crystal; space group; system; theory; remark; result
LiNiBr4; I-4, no. 82; -; DD-RSH-CAM; -; maximum atom-resolved spin moment 2.131 μ_B
HfW2TiO8; Imm2; on the lattice of HfZr2TiO8; HSE12; -; maximum atom-resolved spin moment 0.864 μ_B
AgMn2InTe4; I-42m; -; DFT-r2SCAN; -; maximum atom-resolved spin moment 4.454 μ_B
CaInCrF6; P312; -; BLYP; -; maximum atom-resolved spin moment 2.794 μ_B
VSeBr; P2_1/m, no. 11; at a pressure of 6 GPa; rVV10; doubtful: it relaxed to a cell whose proportions differ from the given one's by over 8%; maximum atom-resolved spin moment 0.093 μ_B
NiSiO3; R-3; on the lattice of NiGeO3; BLYP; -; maximum atom-resolved spin moment 1.568 μ_B
MnFe2Al3; P4/mmm; at 8 GPa; DFT-HSE06; doubtful: the run may have ended in a false, metastable or unconverged electronic or spin state; maximum atom-resolved spin moment 3.671 μ_B
GdGa3O6; R3, no. 146; uniaxial [0001] strain of +2.4%; DFT-r2SCAN; -; "maximum atom-resolved spin moment 6.899 μ_B; strain energy 4.074 meV atom⁻¹; uniaxial stress σ (positive in tension) 5.052 GPa"
Ba3CoO6; C2/m, no. 12; -; DFT-PBEsol; doubtful: two programs disagree under PBEsol; maximum atom-resolved spin moment 1.566 μ_B
MnPtCl6; R-3, no. 148; -; DFT-r2SCAN; doubtful: two programs disagree under PBEsol; maximum atom-resolved spin moment 4.466 μ_B
Li2CrOCl5; Cm, no. 8; -; vdW-DF-cx; -; maximum atom-resolved spin moment 0.971 μ_B
YCrF6; R-3; -4.5% biaxial strain in the (0001) plane, other dimensions held; DFT-r2SCAN; -; "maximum atom-resolved spin moment 2.550 μ_B; strain energy -3.482 meV atom⁻¹; mean biaxial stress (tension positive) 0.108 GPa"